Q: What does r²SCAN give for AuCrSe2 (No. 160)?
A: The ΔE_f is -0.44 eV per atom.

Q: What does r²SCAN give for Hf5NbC6 (No. 12)?
A: The ΔE_f is -1.03 eV per atom.

Q: What does HSE06+D3 give for SbAsTe3 (R3m)?
A: The ΔE_f is -0.05 eV per atom.

Task: estimate the r²SCAN result for Sc2MoO6 (No. 136).
Answer: ΔE_f -3.06 eV per atom